| crystal | symmetry | case | theory | remark | result |
|---|---|---|---|---|---|
| Ga2AlP3 | I-4m2, tetragonal | under 1.5 GPa pressure | PBEsol | without LO-TO splitting | highest phonon wavenumber at q = 0 (without LO–TO splitting) 453 cm^-1 |
| PdAuAgCu | P4mm, tetragonal | - | r²SCAN | - | ρ0λ within the basal plane 11.14 10⁻¹⁶ Ω m²; (ρλ)_c 11.35 10⁻¹⁶ Ω m² |
| Ru5RhAl6 | P4/mmm, tetragonal | - | PBEsol | - | lowest zone-center optical phonon frequency (negative if imaginary) 72.79 cm^-1; phonon-limited in-plane resistivity ρab at room temperature 7.917 μΩ cm; ρph(300 K) along c 12.78 μΩ cm; electron-phonon coupling strength λ 0.328; electron mean free path at room temperature 8.970 nm |
| Sr2AlNbO6 | I4/m, tetragonal | - | r²SCAN | doubtful | C13 117.8 GPa; C33 319.5 GPa; C44 128.6 GPa; isotropic Poisson ratio (VRH) 0.239; speed of sound (longitudinal, polycrystalline) 7.869 km s⁻¹; transverse wave speed cT in a polycrystalline solid 4.606 km s⁻¹ |